LC-ωPBE-D3(BJ)/SMD//B3LYP-D4 with no outer waters and a literature proton hydration energy run on aqueous deprotonation reaction [Pb(C5H7O2)(H2O)3]⁺ → [Pb(C5H7O2)(OH)] + H⁺ + 2 H2O, ligand, in any protonation state: acetylacetonate (remark: the same calculation in ωB97M-V/SMD missed its lab check; the method's mean absolute error on like measurements is 4.1 log units) finished: dissociation constant (pKa, 25 °C) = 7.6
DLPNO-CCSD(T)/CBS//B3LYP-D4 plus ωB97M-V/SMD solvation with no outer waters and a literature proton hydration energy run on acid dissociation [TaO(C2H4NO2)2(OH)(H2O)] ⇌ [TaO(C2H4NO2)2(OH)2]⁻ + H⁺ in water, ligand, in any protonation state: glycinate (remark: the same calculation in ωB97M-V/SMD missed its lab check; the method's mean absolute error on like measurements is 4.4 log units) finished: dissociation constant (pKa, 25 °C) = 10.0